Crystal; Symmetry; System; Theory; Remark; Result
half-Heusler ScPdSb; F-43m; (111) surface, ending in Sb over Pd, from the bulk band edges; r²SCAN; -; ionization energy 4.96 eV
Ni5Zn2Al; I4/mmm; (101) surface, ending in half a plane of Ni over Ni and Zn; r²SCAN; -; work function 4.55 eV
ordered Mg0.25Cd0.75Te; Amm2, orthorhombic; cadmium vacancy, position 2a, x/a = 0, y/b = 0, z/c = 0.5; r2SCAN+rVV10 with HSE06 band edges; further charges may be stable; "transition level above valence band (+2/0) 0.22 eV; transition level below conduction band (+2/0) 1.70 eV; transition level above valence band (-1/-2) 0.82 eV; transition level below conduction band (-1/-2) 1.10 eV"
Sc5SiS4(100); I4/m, tetragonal; ScS-terminated, with ScSi beneath and, on the other side, ScS-terminated, with ScS, ScS and ScSi beneath; r²SCAN; -; "mean surface energy 0.93 J/m²; mean tensile surface stress averaged over directions 1.2 N/m"
cobalt diphosphide; P2_1/c, monoclinic; phosphorus vacancy, 4e (0.34, 0.63, 0.13); r2SCAN with HSE06 band edges; -; "zero phonon line (hole capture at charge 0) 0.50 eV; relaxation energy (hole capture at charge 0) 0.06 eV; emission peak if radiative (hole capture at charge 0) 0.44 eV; emission width at 300 K (hole capture at charge 0) 0.13 eV"
Pt2Si3(0001); P6_3/mmc, hexagonal; terminated by a half-occupied layer of Si, with Pt beneath; r²SCAN; -; tensile surface stress averaged over directions -0.8 N/m
ordered Cu2Cd0.5Zn0.5SnS4(110); P-42m, tetragonal; Cu4S4-terminated, with CdZnSn2S4 beneath, from the bulk band edges; r²SCAN; -; electron affinity 5.38 eV
CsAgO(101); I4/mmm, tetragonal; terminated by a half-occupied layer of Cs, with O beneath, from the bulk band edges; HSE; -; ionization energy 3.40 eV